{"formula": "orthorhombic W2Ru2Cu3Ni", "sg": "Fmmm", "xc": "DFT-HSE06", "isotropic aggregate V_S [km/s]": 2.185, "Debye temperature from elastic constants [K]": 312.4}
{"formula": "monoclinic B8P2As2Bi3Sb", "sg": "Pm", "xc": "PET-OMAD-S (machine-learned potential)", "isotropic aggregate V_S [km/s]": 3.153, "Debye temperature from elastic constants [K]": 414.3}
{"formula": "orthorhombic ordered Zn0.75Hg0.25S0.25Se0.25Te0.5", "sg": "Fmm2", "xc": "PET-OMat-S (machine-learned potential)", "isotropic aggregate V_S [km/s]": 1.942, "Debye temperature from elastic constants [K]": 214.5}
{"formula": "rhombohedral Fr3K2AgSbP", "sg": "R3m", "xc": "DFT-PBEsol", "isotropic aggregate V_S [km/s]": 1.191, "Debye temperature from elastic constants [K]": 117.7}
{"formula": "orthorhombic Ta6Mo3W2Co", "sg": "Immm", "xc": "DFT-r2SCAN", "isotropic aggregate V_S [km/s]": 2.572, "Debye temperature from elastic constants [K]": 338.1}
{"formula": "Hf3ZrTi4Ge4", "sg": "Amm2", "xc": "PET-OMat-S (machine-learned potential)", "isotropic aggregate V_S [km/s]": 2.797, "Debye temperature from elastic constants [K]": 355.0}
{"formula": "orthorhombic Co4Ni5Pt", "sg": "Amm2", "xc": "EAM (force field)", "isotropic aggregate V_S [km/s]": 2.542, "Debye temperature from elastic constants [K]": 379.3}
{"formula": "rhombohedral Sr3SnGe2F18", "sg": "R32", "xc": "SevenNet-l3i5+D3(BJ) (machine-learned potential)", "isotropic aggregate V_S [km/s]": 1.470, "Debye temperature from elastic constants [K]": 196.3}
{"formula": "Hg2Zn4S2Te3Se", "sg": "Cm", "xc": "Stillinger-Weber (force field)", "isotropic aggregate V_S [km/s]": 2.016, "Debye temperature from elastic constants [K]": 227.4}
{"formula": "PtCd2Ag2", "sg": "Cm", "xc": "PET-OMat-S (machine-learned potential)", "isotropic aggregate V_S [km/s]": 1.466, "Debye temperature from elastic constants [K]": 186.7}
{"formula": "In6BiSb2Se3", "sg": "C2/m", "xc": "DFT-r2SCAN", "isotropic aggregate V_S [km/s]": 2.025, "Debye temperature from elastic constants [K]": 224.0}
{"formula": "monoclinic Sn2Ge2Si9C", "sg": "Cm", "xc": "PET-OMat-S (machine-learned potential)", "isotropic aggregate V_S [km/s]": 3.542, "Debye temperature from elastic constants [K]": 426.1}
{"formula": "MgSnPb3Se5", "sg": "Cm", "xc": "SevenNet-l3i5 (machine-learned potential)", "isotropic aggregate V_S [km/s]": 1.782, "Debye temperature from elastic constants [K]": 195.2}
{"formula": "monoclinic ordered Mg0.25Cd0.125Zn0.625O", "sg": "Pm", "xc": "SevenNet-l3i5 (machine-learned potential)", "isotropic aggregate V_S [km/s]": 2.704, "Debye temperature from elastic constants [K]": 386.9}
{"formula": "monoclinic ordered BaInAs0.75P0.25", "sg": "Pm", "xc": "SevenNet-0 (machine-learned potential)", "isotropic aggregate V_S [km/s]": 1.478, "Debye temperature from elastic constants [K]": 153.9}
{"formula": "tetragonal ordered CdS0.5Te0.25Se0.25", "sg": "I-4", "xc": "DFT-r2SCAN", "isotropic aggregate V_S [km/s]": 1.732, "Debye temperature from elastic constants [K]": 190.2}